[transition-state theory on HSE06-D3(BJ)//r2SCAN+rVV10] amorphous HfO2 with 6.7 OH per nm², reaction [C8H11O2Si]* + HfCp(NMe2)3 → NMe2* + [C8H11O2Si]Hf(C5H5)(NMe2)2* (HfCp(NMe2)3 = (cyclopentadienyl)tris(dimethylamido)hafnium) at a full inhibitor layer of trimethoxy(phenyl)silane (bound by SiPh(OMe)3 + H* → SiC8H11O2* + CH4O; 2.5 per nm²), 1.19 nm² cell, gas at 10 Pa (remark: not checked against measurements; from a constrained structure, not a true saddle; one patch of a glass that a learned potential made; with estimated vibrations): kB T² d ln k/dT for the reaction from the adsorbed state at 250 °C = 4.22 eV, log10 of the surface reaction rate constant relative to the adsorbed state, k in s⁻¹, T = 250 °C = -32.6, log10 of the probability of reaction per gas-surface collision at 250 °C = -44.7